Simulation summary

When ordered Si0.25Ge0.75 [No. 187] (uniaxial strain ε = +2% along [1-100]) is calculated with GFN1-xTB (tight binding), the E(ε) − E(0) is 2.793 meV per atom and the uniaxial stress σ (positive in tension) is 1.878 GPa.

We ran Stillinger-Weber (force field) on hawleyite (CdS) (biaxially strained by +1.5% in the (111) plane) and found that its E(ε) − E(0) is 4.706 meV per atom and its mean in-plane stress σ∥ (positive = tensile) is 1.980 GPa.

We ran DFT-PBEsol on B2 Mg1 O6 Zr1 [No. 148] ((0001)-plane biaxial strain: -2.25%, cell clamped out of plane) and found that its E(ε) − E(0) is 14.34 meV per atom and its mean in-plane stress σ∥ (positive = tensile) is -10.31 GPa.

When Cd2 Hg1 S2 Se1 [No. 156] (biaxially strained by +0.8% in the (0001) plane) is calculated with optB86b-vdW, the E(ε) − E(0) is 0.846 meV per atom and the mean in-plane stress σ∥ (positive = tensile) is 0.672 GPa.

We ran PET-OMAD-S (machine-learned potential) on YSc2InN4 [Pmm2] (-2% biaxial strain in the (001) plane) and found that its E(ε) − E(0) is 12.27 meV per atom and its mean in-plane stress σ∥ (positive = tensile) is -8.215 GPa.

We ran Stillinger-Weber (force field) on Se1 Te5 Zn6 [No. 156] (under uniaxial strain of +2% in the [1-100] direction, other dimensions fixed) and found that its E(ε) − E(0) is 2.912 meV per atom and its uniaxial stress σ (positive in tension) is 1.659 GPa.

We ran MACE-MPA-0 (machine-learned potential) on Ni7 Pd1 Si8 [No. 6] (biaxially strained by -0.5% in the (010) plane) and found that its E(ε) − E(0) is 0.247 meV per atom and its mean in-plane stress σ∥ (positive = tensile) is -0.621 GPa.

When Al1 As1 S2 Se2 [No. 81] (under uniaxial strain of +2% in the [110] direction, other dimensions fixed) is calculated with PBE+D3(BJ), the E(ε) − E(0) is 0.877 meV per atom and the uniaxial stress σ (positive in tension) is 0.615 GPa.

We ran GFN1-xTB (tight binding) on Sn2Si3 [Imm2] (+0.75% shear strain between [100] and [001]) and found that its E(ε) − E(0) is 0.160 meV per atom and its shear stress component is 0.255 GPa.

When Co1 Cu1 Sn2 [No. 164] (biaxially strained by -1.6% in the (11-20) plane) is calculated with PET-OMat-S (machine-learned potential), the E(ε) − E(0) is 3.864 meV per atom and the mean in-plane stress σ∥ (positive = tensile) is -2.197 GPa.

We ran SevenNet-0 (machine-learned potential) on TaNb2C3 [Immm] (+1% biaxial strain in the (001) plane) and found that its E(ε) − E(0) is 3.288 meV per atom and its mean in-plane stress σ∥ (positive = tensile) is 4.593 GPa.

We ran MEAM (force field) on rock-salt NbC [Fm-3m] (+1.6% biaxial strain in the (001) plane) and found that its E(ε) − E(0) is 10.38 meV per atom and its mean in-plane stress σ∥ (positive = tensile) is 8.474 GPa.

When Li4 Nb1 O4 [No. 87] (biaxially strained by +1.5% in the (001) plane) is calculated with DFT-PBEsol, the E(ε) − E(0) is 2.005 meV per atom and the mean in-plane stress σ∥ (positive = tensile) is 2.122 GPa.

When Fe1 Mn1 Pt6 [No. 123] ((001)-plane biaxial strain: +3%, cell clamped out of plane) is calculated with PET-OMat-S (machine-learned potential), the E(ε) − E(0) is 34.13 meV per atom and the mean in-plane stress σ∥ (positive = tensile) is 11.53 GPa.

When Ta3Nb3Sn2 [Pmm2] (+2% uniaxial strain along [100]) is calculated with PET-OMat-S (machine-learned potential), the E(ε) − E(0) is 3.527 meV per atom and the uniaxial stress σ (positive in tension) is 2.827 GPa.

When C5 Nb2 Ta1 W3 [No. 8] (biaxially strained by -2% in the (010) plane) is calculated with MACE-MPA-0 (machine-learned potential), the E(ε) − E(0) is 13.88 meV per atom and the mean in-plane stress σ∥ (positive = tensile) is -9.719 GPa.

We ran SevenNet-l3i5+D3(BJ) (machine-learned potential) on Pb2HfZrO6 [P4mm] (-0.8% biaxial strain in the (110) plane) and found that its E(ε) − E(0) is 1.609 meV per atom and its mean in-plane stress σ∥ (positive = tensile) is -2.271 GPa.

We ran PET-MAD-S 1.6 (machine-learned potential) on ordered Cs0.5Rb0.5Cl [No. 123] (biaxially strained by +2% in the (001) plane) and found that its E(ε) − E(0) is 3.767 meV per atom and its mean in-plane stress σ∥ (positive = tensile) is 0.878 GPa.

When AgCu [P3m1] (-1.5% biaxial strain in the (11-20) plane) is calculated with PET-OMAD-S (machine-learned potential), the E(ε) − E(0) is 3.244 meV per atom and the mean in-plane stress σ∥ (positive = tensile) is -2.302 GPa.

We ran rigid-ion Morse (force field) on Ge1 O8 Si2 Sn1 [No. 6] ((100)-plane biaxial strain: -2.25%, cell clamped out of plane) and found that its E(ε) − E(0) is 20.25 meV per atom and its mean in-plane stress σ∥ (positive = tensile) is -16.06 GPa.

We ran CHGNet 0.3.0 (machine-learned potential) on MgZnTe2 [P3m1] (-1.2% biaxial strain in the (0001) plane) and found that its E(ε) − E(0) is 1.232 meV per atom and its mean in-plane stress σ∥ (positive = tensile) is -0.504 GPa.

When B2 N1 P1 [No. 156] (uniaxial strain ε = +3% along [0001]) is calculated with GFN1-xTB (tight binding), the E(ε) − E(0) is 14.14 meV per atom and the uniaxial stress σ (positive in tension) is 16.44 GPa.

We ran rigid-ion Morse (force field) on Al2 O6 Sr1 Zr1 [No. 44] ((001)-plane biaxial strain: +1.6%, cell clamped out of plane) and found that its E(ε) − E(0) is 6.305 meV per atom and its mean in-plane stress σ∥ (positive = tensile) is 5.771 GPa.

We ran PET-OMAD-S+D3(BJ) (machine-learned potential) on a 2D sheet of ordered GaSe0.5S0.5 (+3% equibiaxial in-plane strain) and found that its E(ε) − E(0) is 14.76 meV per atom and its average in-plane stress (tensile positive) is 2.614 N/m.

When Ce1 Co2 La1 Si2 [No. 99] (biaxially strained by +0.5% in the (001) plane) is calculated with PET-OMat-S (machine-learned potential), the E(ε) − E(0) is 0.531 meV per atom and the mean in-plane stress σ∥ (positive = tensile) is 0.862 GPa.

We ran DFT-PBEsol on O6 Si2 Sn1 [No. 5] (biaxially strained by -0.8% in the (001) plane) and found that its E(ε) − E(0) is 0.721 meV per atom and its mean in-plane stress σ∥ (positive = tensile) is -0.470 GPa.

When ordered MoSe1.25Te0.75 [No. 6] ((001)-plane biaxial strain: -1.5%, cell clamped out of plane) is calculated with r2SCAN+D3(BJ)-ATM, the E(ε) − E(0) is 6.422 meV per atom and the mean in-plane stress σ∥ (positive = tensile) is -3.101 GPa.

We ran DFT (LDA) on As1 Ga1 In1 Sb1 [No. 25] (uniaxial strain ε = -2.4% along [100]) and found that its E(ε) − E(0) is 4.123 meV per atom and its uniaxial stress σ (positive in tension) is -1.998 GPa.

We ran DFT-PBE on wurtzite AlSb [P63mc] (-1% biaxial strain in the (10-10) plane) and found that its E(ε) − E(0) is 2.026 meV per atom and its mean in-plane stress σ∥ (positive = tensile) is -1.060 GPa.

When Nb1 P1 S4 [No. 82] ((001)-plane biaxial strain: +2%, cell clamped out of plane) is calculated with DFT-PBE, the E(ε) − E(0) is 1.482 meV per atom and the mean in-plane stress σ∥ (positive = tensile) is 0.418 GPa.

When Ge4 Pb1 [No. 119] (biaxially strained by +3.6% in the (001) plane) is calculated with SevenNet-l3i5 (machine-learned potential), the E(ε) − E(0) is 13.03 meV per atom and the mean in-plane stress σ∥ (positive = tensile) is 2.048 GPa.

We ran MACE-MPA-0 (machine-learned potential) on C1 Cu2 N2 [No. 139] (biaxially strained by -1.5% in the (100) plane) and found that its E(ε) − E(0) is -17.00 meV per atom and its mean in-plane stress σ∥ (positive = tensile) is 0.041 GPa.